* hexagonal Al5C3N in P63mc: r2SCAN D_calc 3.02 g/cm3, signed distance to the hull of all other phases (positive above) 54 meV per atom, cohesive energy (E_coh) 5.55 eV/atom; vs experimental value: density = 3.039 g/cm³ (X-ray density, X-ray diffraction)
* hexagonal Nb2HgC in P63/mmc, non-spin-polarized: r2SCAN D_calc 10.52 g/cm3, N(EF) 0.394 per eV per atom
* cubic MgPd2Ga in Fm-3m: r2SCAN D_calc 8.56 g/cm3, signed distance to the hull of all other phases (positive above) -13 meV per atom, N(EF) 0.37 per eV per atom
* tetragonal Ag2WS4 in I-42m: r2SCAN D_calc 4.91 g/cm3, signed distance to the hull of all other phases (positive above) 63 meV per atom, cohesive energy (E_coh) 4.02 eV/atom
* BaMg2 in P63/mmc: PBE D_calc 3.05 g/cm3, signed distance to the hull of all other phases (positive above) -21 meV per atom, cohesive energy (E_coh) 1.72 eV/atom, N(EF) 0.89 per eV per atom
* orthorhombic U2Os2C in Pmmm: r2SCAN D_calc 17.10 g/cm3, signed distance to the hull of all other phases (positive above) 84 meV per atom, cohesive energy (E_coh) 7.10 eV/atom, N(EF) 0.71 per eV per atom
* Ti3Te in Pm-3n, no spin: r2SCAN D_calc 6.48 g/cm3, cohesive energy (E_coh) 4.45 eV/atom, N(EF) 1.451 per eV per atom
* monoclinic Ti2VC2 in C2/m: r2SCAN D_calc 4.96 g/cm3, cohesive energy (E_coh) 6.66 eV/atom, N(EF) 0.361 per eV per atom
* Cs2FeO(AsO4) in Ama2: r²SCAN+U D_calc 4.08 g/cm3, signed distance to the hull of all other phases (positive above) 7 meV per atom
* tetragonal MgSO4 in I41/amd: PBE D_calc 3.10 g/cm3, signed distance to the hull of all other phases (positive above) 83 meV per atom, cohesive energy (E_coh) 4.68 eV/atom; vs experimental value: MgSO4 (Cmcm): density = 2.93 g/cm³; MgSO4 (phase not stated): cohesive energy = 2708.1 kJ/mol (298 K)
* tetragonal N4S4F4 in P-421c: r²SCAN+D4 D_calc 2.49 g/cm3, signed distance to the hull of all other phases (positive above) 403 meV per atom; vs experimental value: density = 2.326 g/cm³
* tetragonal Mg4Mn5V6O24 in I-4: r²SCAN+U D_calc 3.82 g/cm3, signed distance to the hull of all other phases (positive above) 6 meV per atom